Computed values

We ran a constant relaxation time in r²SCAN on SnZnCdSb2Te (P3m1) (temperature: 300) and found that its intrinsic (undoped) thermoelectric power at 300 K is -34 μV/K.

We ran DFT (r2SCAN) on Ti2CuAl3 intermetallic (P63/mmc) and found that its maximum local moment m_max is 0.67 Bohr magnetons, its saturation magnetic polarisation Js is 0.22 T, its absolute DOS spin polarization at EF is 37 % and its energy change from FM to the most stable non-FM ordering is 18.2 meV per magnetic atom.